Simulation summary

The reaction C4H11O3Si* + H* → C4H10 + H2O3Si* at a full inhibitor layer of butyltrihydroxysilane (bound by Si(nBu)(OH)3 → SiC4H11O3* + H*; 2.8 per nm²) on methylated amorphous SiO2 (a model of SiOCH), with 2.8 Si-CH3 and 1.4 OH per nm² (1.45 nm² cell) was studied in transition-state theory on HSE06-D3(BJ)//r2SCAN+rVV10 (remark: r2SCAN+rVV10 missed its lab check on layers' densities and losses; one patch of a glass that a learned potential made; the slab may have a lower form), where its base-10 logarithm of the per-site net rate in s⁻¹ at 150 °C, assuming no competing reactions equals -17.7, its base-10 logarithm of the per-site net rate in s⁻¹ at 250 °C, assuming no competing reactions equals -11.9, its base-10 logarithm of the per-site net rate in s⁻¹ at 350 °C, assuming no competing reactions equals -7.9 and its base-10 logarithm of the per-site net rate in s⁻¹ at 450 °C, assuming no competing reactions equals -5.1.